According to GGA-PBEsol, neutral silicon on the germanium site (next to 4 Si) in GeSi2 in P2_1/m, no. 11 (48 atoms per supercell) has an average outward movement of the atoms coordinating the defect site of -0.037 Å and a maximum change in position of a host atom of 0.040 Å. At the r²SCAN level, neutral aluminum on the zinc site (site 1 of 3) in Sr2Zn4InAl3 in P-4m2, no. 115 (30 atoms per supercell) shows an average outward movement of the atoms coordinating the defect site of 0.060 Å and a maximum change in position of a host atom of 0.062 Å.